DFT results

r2SCAN+D3(BJ) gives InGa₃Te₂S₂ [P3m1, trigonal] (at 1.5 gigapascals) (remark: without LO-TO splitting) a maximum zone-center phonon frequency (no LO-TO splitting) of 312 cm⁻¹.
DFT-r2SCAN gives SrCa₃Zn₂ [P4mm, tetragonal] (remark: without LO-TO splitting) a maximum zone-center phonon frequency (no LO-TO splitting) of 170 cm⁻¹.